SiMe2(NMe2)2 adsorbed on chlorinated rutile TiO2(110), with 2.6 terminal Cl and 2.6 bridging Cl per nm² (non-dissociative adsorption, θ = 0.87 nm⁻²) was studied in r²SCAN+rVV10 (remark: the gap nearly closes, so it's sensitive to the cell and method), where its length of the shortest adsorbate-to-surface H-Ti bond equals 2.60 Å, its largest Δd(Si-C) on adsorption equals -0.013 Å and its largest Δd(Si-N) on adsorption equals 0.011 Å.

Within r²SCAN+rVV10, Ta(NMe2)5 adsorbed on bare TiN(111), ending in Ti (non-dissociative adsorption, θ = 0.68 nm⁻²) (remark: the slab's magnetism is unchecked; the slab's magnetism is probably much exaggerated; at best metastable, as a reacted form is lower in r2SCAN+rVV10) is found to have a length of the shortest adsorbate-to-surface H-Ti bond of 2.19 Å, a largest Δd(C-H) on adsorption of 0.036 Å, a largest Δd(Ta-N) on adsorption of 0.033 Å and a largest Δd(C-N) on adsorption of -0.014 Å.